Calculations on Ca_Hf-Ti_Hf in monoclinic HfO2 in P2_1/c, #14 (charge -1, spin 1/2, about C1 symmetry, nucleus: Hf with 7 O at 2.02 to 2.28 Å, 2.15 Å from the atom with the most spin) with HSE06 (remark: this charge is never the stable one) yield a net spin on the atom (in its Voronoi cell) of -0.002 electrons and a net d spin on the atom (in its PAW sphere) of -0.002 electrons.

Calculations on a Ga atom (neighbours O at 1.81, 1.84, 1.87 and 1.87 Å; nearest metal Zn at 2.84 Å; 4.39 Å from the defect) at an O vacancy holding one H (charge 0; as H on metal; the missing O was bonded to 1 In, 1 Ga and 1 Zn; nearest metals Ga at 2.1 Å, Zn at 2.2 Å, In at 2.2 Å, Zn at 3.3 Å and Zn at 3.5 Å) in amorphous In-Ga-Zn oxide (In:Ga:Zn = 1:3:6) with HSE06 on r2SCAN geometries (remark: a learned potential made the glass; it may ionize in a larger cell; this form is never the stable one in HSE06) yield a net s spin on the atom (in its PAW sphere) of 0.004 electrons, a net p spin on the atom (in its PAW sphere) of 0.003 electrons and a net d spin on the atom (in its PAW sphere) of 0.001 electrons.